DFT results

Formula & Symmetry & Functional & Result & measured \\
\hline
KMgPO$_4$ & I$\bar{4}$, #82 & r2SCAN & electronic permittivity by r2SCAN 2.19 & - \\
AlB2-type ThAl$_2$ & - & r2SCAN & density 6.75 g/cm³; cohesive energy 4.88 eV/atom; states at Fermi level 0.15 per eV per atom & density = 6.822 g/cm³ (X-ray density) \\
SrMn$_2$O$_4$ & P2$_1$/m, #11 & r2SCAN+U+rVV10 & formation energy -2.41 eV/atom & - \\
Ba2PaHfO6 & Fm-3m & PBE & volume 16.5 Å³/atom & - \\
ZrIBr & R$\bar{3}$m, #166 & r2SCAN+rVV10 & formation energy -1.24 eV/atom & - \\
BaReO$_3$Cl$_3$ & P2$_1$, #4 & r2SCAN & density 4.38 g/cm³; energy above competing phases 19 meV/atom; cohesive energy 4.76 eV/atom & - \\
rhombohedral HgTiO$_3$ & R3c, #161 & r2SCAN & density 8.54 g/cm³; energy above competing phases 72 meV/atom; cohesive energy 4.80 eV/atom & - \\
Sc$_2$TcO$_5$ & C2/c, #15 & r2SCAN & volume 11.8 Å³/atom & - \\
L12 NbRh$_3$ & - & r2SCAN & formation energy -0.57 eV/atom & - \\
BaPd$_2$GeP & P4/nmm, #129 & r2SCAN & shear modulus 18.4 GPa; Young's modulus 48.3 GPa & - \\
Na$_2$CdGeSe$_4$ & I$\bar{4}$2m, #121 & r2SCAN+rVV10 & net magnetic moment 0.00 μB/atom & - \\
CuNb$_4$C$_2$S$_4$ & P3m1, #156 & r2SCAN+rVV10 & volume 15.2 Å³/atom & - \\